crystal & symmetry & functional & theoretical electronic band gap [eV] \\
\hline
orthorhombic ordered SnS1.5Se0.5 & Pmc21, orthorhombic & HSE06@PBE & 1.4 \\